According to r2SCAN+rVV10, SiH2(NHtBu)2 adsorbed on Ru(0001), with a quarter layer of O in hcp hollows (2×2) (coverage 0.57 per nm², intact) (remark: at best metastable, as a reacted form is lower in r2SCAN+rVV10) has a shortest bond from adsorbate H to surface Ru of 1.75 Å, a shortest hydrogen bond (N-H···O, from the adsorbate's H to the acceptor) of 1.98 Å, a largest change in Si-H bond length on adsorption of 0.106 Å, a largest change in Si-N bond length on adsorption of -0.035 Å and a largest change in C-N bond length on adsorption of 0.016 Å.